Computed values

Within DFT-HSE06, the molybdenum tungsten nickel silicide MoWNi₄Si₆ [Pm, no. 6] (remark: doubtful: it includes the strain energy of another functional's geometry) is found to have an enthalpy of mixing ΔH_mix from the Pmc21 end members MoNi₂Si₃ and WNi₂Si₃ of -0.075 meV atom⁻¹.